Within ωB97X-D3(BJ), the product complex of the vapor-phase ligand redistribution SiH₃N(CH₃)₂ + BBr₃ → SiH₂BrN(CH₃)₂ + BHBr₂ (singlet) is found to have a distance between the Si and H atoms whose bond is broken in the reaction of 3.83 Å, a silicon-hydrogen bond order from Mayer analysis for the bond that the reaction breaks of 0.00, a distance between the B and Br atoms whose bond is broken in the reaction of 4.64 Å, a boron-bromine bond order from Mayer analysis for the bond that the reaction breaks of 0.00, a Si-Br internuclear distance for the bond formed in going from reactants to products of 2.22 Å and a Si–Br Mayer BO (bond made in the reaction) of 1.13.

Within r2SCAN+rVV10, the etch step (*NH)2(*O)Si(OH) + HCl(g) → (*NH)2SiCl(OH) + *OH (HCl breaking the Si-O back bond) on NH₂/OH/NH-terminated a-Si₂N₂O (1.7, 3.4 and 3.4 groups/nm², respectively) (at the Si that starts bonded to O at 1.62, O at 1.66, N at 1.70 and N at 1.73 Å, whose 1.66 Å bond breaks, 1.18 nm² cell) (remark: this method missed its lab check on barriers; a higher saddle may lie on the way; a proton is already shared or passed in the adsorbed state; its edge-sharing tetrahedra may be unusually reactive; one patch of a glass that a learned potential made; one site of one small amorphous model; the saddle covers only a later part of the step; the surface is metastable, as it has a lower form) is found to have an Ea (from the adsorbed state) of 1.79 eV.

Within r2SCAN, a bromine–vacancy defect pair (Br_Te–V_Cd) in CdTe (charge -1, atom: Te with 3 Cd at 2.77 to 2.79 Å, 2.5 Å from the defect) is found to have a ground-state Bader charge of Te of -0.52 e and a Bader charge difference Δq of Te (defective minus pristine crystal) of 0.08 e.

the splitting of the Si–Si linkage of SiF₃-SiF₃ (a cluster representing silicon) by HF dissolved in water (3 further explicit waters, etchant at 1 mol/L, associative path) was studied in PBE0-D3(BJ)/SMD//B3LYP-D4 (remark: this method missed its lab check), where its G(reactant complex) − G(separated reactants) at 25 °C equals 5.2 kJ/mol, its Gibbs energy of activation for TS1 measured from the separated reactants (Si-F formation and H transfer, 25 °C) equals 8.3 kJ/mol, its Gibbs free energy of the first intermediate (adduct) relative to the separated reactants at 25 °C equals -27.2 kJ/mol, its relative Gibbs energy ΔG of INT2 (bond cleaved, incoming group bound to the central atom, 25 °C, separated reactants as zero) equals 27.6 kJ/mol and its product-complex free energy at 25 °C, referenced to the free reactants equals -114.3 kJ/mol.

Within HSE06 on r2SCAN geometries, an O atom (bonded to 4 In; to 3 In without the defect; 3.08 Å from the defect) at an O vacancy holding one H (charge +1; as H on metal; the missing O was bonded to 3 In; nearest metals In at 2.1 Å, In at 2.2 Å, In at 2.9 Å, In at 3.7 Å and In at 3.7 Å) in amorphous 4:1:1 indium-gallium-zinc oxide (remark: such values missed their lab check; a learned potential made the glass) is found to have a NQCC C_Q for ¹⁷O of -2.58 MHz.

Within LAK on r2SCAN geometries, a Zn atom (bonded to 4 O; 3.72 Å from the defect) at interstitial H (charge -1; as H on metal; nearest metals Zn at 1.7 Å, Zn at 1.7 Å, Zn at 2.1 Å, Zn at 2.6 Å and In at 3.1 Å) in amorphous In-Zn mixed oxide with a molar In-to-Zn ratio of 1:5 (remark: such values missed their lab check; a learned potential made the glass; usually not the lowest form at this charge) is found to have a zinc-67 quadrupolar coupling C_Q of 24.5 MHz.

Within r2SCAN, Lu on Hf's site next to interstitial Cu in monoclinic HfO2 [P21/c] (charge +2, atom: Lu with 7 O at 2.14 to 2.31 Å, part of the defect) is found to have a ground-state Bader charge of Lu of 2.22 e.

Within HSE06 ΔSCF on r2SCAN+rVV10 geometries, a surface Ge atom (bonded to H and 2 Ge, and to Cl of the adsorbate; level with the adsorbate-free surface's top heavy atom; one of 2 alike) beside reacted Cl2 (split into 2 × Cl (on Ge)) on Ge(100)-(2×1), with one H on each dimer atom (coverage 0.78 per nm²) (remark: a 3p hole stands in for the 3d one; other products may be lower) is found to have a Ge 3d5/2 core ionization energy (relative to the vacuum level of the surface with no adsorbate, calibrated using one experimental peak) of 34.45 eV and a germanium 3d5/2 core-electron binding energy shift (ΔCEBE) from the same level in the substrate of 0.75 eV.

Within HSE06, an oxygen–oxygen defect pair (Oᵢ–Oᵢ) in cubic Y₂O₃ (charge +1, spin 1/2, about C1 symmetry) is found to have a summed spin population Σρ(O) of 1.01 electrons and a summed spin population Σρ(Y) of -0.01 electrons.

Within RPBE on r2SCAN geometries, diffusion of interstitial gallium in RuSi [Pm3̄m, #221] (remark: not checked against measurements; sensitive to the numerical settings) is found to have a migration barrier in all three dimensions of 1.27 eV, a solution energy at the highest saddle point, relative to bulk Ga of 7.43 eV and a diffusion barrier between interstitial sites, excluding paths that rest on a host atom's site of 1.12 eV.

A Ga atom (bonded to 5 O; 3.54 Å from the defect) at interstitial H (charge +1; as a hydroxyl; nearest metals Ga at 2.4 Å, Ga at 2.5 Å, Ga at 2.6 Å, In at 2.8 Å and Zn at 2.8 Å) in amorphous 2:3:1 indium-gallium-zinc oxide was studied in r2SCAN (remark: such values missed their lab check; a learned potential made the glass; the sign means little, as η is near 1), where its ⁷¹Ga quadrupolar coupling constant C_Q equals 16.3 MHz and its quadrupole asymmetry parameter η equals 0.95.

Vacancy-mediated migration of scandium in AlTa₂C [P6₃/mmc, #194] (starting from Sc on Al's site and a vacancy of Al, whose lowest pair has Sc moved to Ta's site) was studied in PBEsol on r2SCAN geometries (remark: the same calculation in r2SCAN missed its lab check), where its diffusion activation energy at constant vacancy concentration equals 1.00 eV.

The band of the symmetric C-H stretch of CH2 bonded to C and Zn (one mode per cell) at the reacting site after the step ZnEt2 → ZnEt* + Et* on bare Ir(111) (1.0 nm² cell) was studied in r2SCAN+rVV10 (remark: the product may have lower forms), where its ⟨d⟩ of the stretching bonds equals 1.095 Å.

parallel-stacked CdI₂-type ZnCl₂-on-PtS₂ bilayer, AbC BcA (sites lettered from the bottom, anions in capitals, strained to a common lattice) was studied in rev-vdW-DF2 with spin-orbit coupling (remark: not checked against measurements), where its valence-band maximum (VBM) energy referenced to the upper vacuum level, at a fraction 0.33 of the path from Γ to K equals -6.312 eV, its VBM weight on layer 1 from the bottom equals 96 %, its VBM weight on layer 2 from the bottom equals 4 %, its CB minimum w.r.t. the vacuum above the top surface (k at 0.46 of Γ→M) equals -4.645 eV, its projected weight of the lowest-energy conduction band state on layer 1 from the bottom equals 99 % and its projected weight of the lowest-energy conduction band state on layer 2 from the bottom equals 1 %.

A scandium-for-aluminum substitution (Sc_Al) in α-Al₂O₃ (charge +1, spin 1/2, about C1 symmetry, nucleus: O with 4 Al at 1.89 to 2.07 Å, 2.39 Å from the atom with the most spin) was studied in PBEsol on HSE06 geometries, where its isotropic part of the ¹⁷O hyperfine tensor equals -17.1 MHz, its anisotropic part b of the ¹⁷O hyperfine interaction (A∥ = a_iso + 2b) equals -38.7 MHz, its ¹⁷O nuclear quadrupole coupling e²Qq/h equals -2.22 MHz and its N↑ − N↓ in the atom's Voronoi cell equals 0.242 electrons.

a Ga vacancy near the interface of Al2O3 on As-terminated In0.5Ga0.5As(001) (8.4 Å into the In0.5Ga0.5As from interface 2, the lower As-terminated (001) face of In0.5Ga0.5As against Al2O3, at a site bonded to 4 As) was studied in HSE06 (remark: one site in one model; a metastable level; this method missed its lab check), where its defect transition level above the valence band of In₀.₅Ga₀.₅As for charge -1 → -2, without lattice relaxation after the transition equals 0.48 eV, its Franck-Condon shift in the final state of the -1 → -2 charge transition equals 0.35 eV, its defect transition level above the valence band of In₀.₅Ga₀.₅As for charge -2 → -1, without lattice relaxation after the transition equals 0.05 eV, its Franck-Condon shift in the final state of the -2 → -1 charge transition equals 0.08 eV and its configuration coordinate displacement ΔQ for the -1/-2 transition equals 5.5 amu^½ Å.